bare Rh(111), reaction C4H9S* → C4H9* + S* at a full inhibitor layer of butanethiol (bound by BuSH → C4H9S* + ½ H2; 7.0 per nm²), 0.99 nm² cell | r²SCAN+rVV10 (remark: r2SCAN+rVV10's magnetism here may be an artefact) | Bader charge on the reacting Rh atom in the transition state 0.13 e | Bader charge on the reacting C atom in the transition state -0.14 e | Bader charge on the reacting S atom in the transition state -0.18 e